Calculated properties

PBEsol, quasi-harmonic to first order gives PrRu2B2 (Fddd) an average linear thermal expansion coefficient at room temperature (PBEsol) of 5.0 ×10⁻⁶ K⁻¹, an average αL (PBEsol, 300–1000 K) of 6.0 ×10⁻⁶ K⁻¹ and a mode-averaged Grüneisen parameter at room temperature calculated with the PBEsol functional of 1.19.

PBEsol, quasi-harmonic to first order predicts that Ho5Ru2Cu3 (R-3m) has an average linear thermal expansion coefficient at room temperature (PBEsol) of 10.8 ×10⁻⁶ K⁻¹, an average αL (PBEsol, 300–1000 K) of 11.1 ×10⁻⁶ K⁻¹, a mode-averaged Grüneisen parameter at room temperature calculated with the PBEsol functional of 1.51 and a PBEsol temperature derivative of pressure at constant volume at room temperature of 3.25 MPa/K.

PBEsol, quasi-harmonic to first order gives SrTl3 (Pm-3m) an average linear thermal expansion coefficient at room temperature (PBEsol) of 32.8 ×10⁻⁶ K⁻¹, a mode-averaged Grüneisen parameter at room temperature calculated with the PBEsol functional of 2.37 and a PBEsol temperature derivative of pressure at constant volume at room temperature of 3.39 MPa/K.

PBEsol, quasi-harmonic to first order predicts that rock-salt magnesium sulfide has an average linear thermal expansion coefficient at room temperature (PBEsol) of 15.9 ×10⁻⁶ K⁻¹, an average αL (PBEsol, 300–1000 K) of 17.1 ×10⁻⁶ K⁻¹ and a mode-averaged Grüneisen parameter at room temperature calculated with the PBEsol functional of 1.70. Experimentally, MgS (Fm-3m) has a linear thermal expansion coefficient of 14.6 10⁻⁶/K (cubic).

PBEsol, quasi-harmonic to first order gives Mg2Pd5CdPb2 (I4/m) an average linear thermal expansion coefficient at room temperature (PBEsol) of 18.6 ×10⁻⁶ K⁻¹, a mode-averaged Grüneisen parameter at room temperature calculated with the PBEsol functional of 2.67 and a PBEsol temperature derivative of pressure at constant volume at room temperature of 6.24 MPa/K.

PBEsol, quasi-harmonic to first order gives ThFe2B6 (Immm) an average linear thermal expansion coefficient at room temperature (PBEsol) of 5.9 ×10⁻⁶ K⁻¹, an average αL (PBEsol, 300–1000 K) of 7.7 ×10⁻⁶ K⁻¹, a mode-averaged Grüneisen parameter at room temperature calculated with the PBEsol functional of 1.48 and a PBEsol temperature derivative of pressure at constant volume at room temperature of 4.51 MPa/K.

PBEsol, quasi-harmonic to first order predicts that CaPt4Ge12 (Im-3) has an average linear thermal expansion coefficient at room temperature (PBEsol) of 9.2 ×10⁻⁶ K⁻¹, an average αL (PBEsol, 300–1000 K) of 9.7 ×10⁻⁶ K⁻¹, a mode-averaged Grüneisen parameter at room temperature calculated with the PBEsol functional of 1.44 and a PBEsol temperature derivative of pressure at constant volume at room temperature of 3.07 MPa/K.

PBEsol, quasi-harmonic to first order predicts that LaRu2P2 (I4/mmm) has an average linear thermal expansion coefficient at room temperature (PBEsol) of 5.9 ×10⁻⁶ K⁻¹, an average αL (PBEsol, 300–1000 K) of 6.4 ×10⁻⁶ K⁻¹ and a mode-averaged Grüneisen parameter at room temperature calculated with the PBEsol functional of 0.84.

PBEsol, quasi-harmonic to first order predicts that NiTi2S4 (Fd-3m) has an average linear thermal expansion coefficient at room temperature (PBEsol) of 7.8 ×10⁻⁶ K⁻¹, an average αL (PBEsol, 300–1000 K) of 9.0 ×10⁻⁶ K⁻¹, a mode-averaged Grüneisen parameter at room temperature calculated with the PBEsol functional of 1.23 and a PBEsol temperature derivative of pressure at constant volume at room temperature of 2.73 MPa/K.

PBEsol, quasi-harmonic to first order predicts that ScHfAl3C4 (P6_3mc) has an average linear thermal expansion coefficient at room temperature (PBEsol) of 6.8 ×10⁻⁶ K⁻¹, an average αL (PBEsol, 300–1000 K) of 8.4 ×10⁻⁶ K⁻¹, a mode-averaged Grüneisen parameter at room temperature calculated with the PBEsol functional of 1.46 and a PBEsol temperature derivative of pressure at constant volume at room temperature of 3.68 MPa/K.

PBEsol, quasi-harmonic to first order gives Mg3Rh5 (Im-3m) an average linear thermal expansion coefficient at room temperature (PBEsol) of 11.8 ×10⁻⁶ K⁻¹, an average αL (PBEsol, 300–1000 K) of 12.6 ×10⁻⁶ K⁻¹, a mode-averaged Grüneisen parameter at room temperature calculated with the PBEsol functional of 2.04 and a PBEsol temperature derivative of pressure at constant volume at room temperature of 5.60 MPa/K.

PBEsol, quasi-harmonic to first order gives LaIrSi3 (I4mm) an average linear thermal expansion coefficient at room temperature (PBEsol) of 8.1 ×10⁻⁶ K⁻¹, an average αL (PBEsol, 300–1000 K) of 8.8 ×10⁻⁶ K⁻¹ and a mode-averaged Grüneisen parameter at room temperature calculated with the PBEsol functional of 1.51.